Calculated properties

According to optB88-vdW, In2Ga2SbAs3 (R3m) has an enthalpy of formation of -0.20 eV/atom. According to DFT (r2SCAN), wurtzite CdS (P63mc) has a lowest zone-center optical phonon frequency (negative if imaginary) of 42.71 1/cm. At the MACE-MPA-0 (machine-learned potential) level, Mn$_{2}$CdTe$_{3}$ (P3m1) (uniaxial strain ε = -1% along [0001]) shows an energy difference ΔE with respect to the unstrained lattice of 0.269 meV per atom and a longitudinal stress in uniaxial tension (+) or compression (−) of -0.319 GPa. At the DFT-PBEsol level, MnZrSi (Pnma) (non-spin-polarized) shows an energy relative to the FM-initialized state of 146.9 meV per Mn atom. According to DFT (LDA), InY$_{2}$N$_{3}$ (P$\bar{3}$m1) has a V/N of 13.4 Å³/atom. At the DFT-PBE level, CrWO$_{6}$ (P4/nmm) (same cell size and shape as WMoO$_{6}$) (remark: doubtful) shows a near-Fermi-level density of states (DOS, window half-width ≈ 0.4 eV) of 0.168 states/eV per atom. According to GLLB-SC, GaAlO3 (Cm) (+4.5% uniaxial strain along [100]) has an electron effective mass m* of 0.36 mₑ. According to DFT (r2SCAN), Zr$_{2}$GaLiO$_{6}$ (P4/mmm) has a near-Fermi-level density of states (DOS, window half-width ≈ 0.2 eV) of 0.509 states/eV per atom.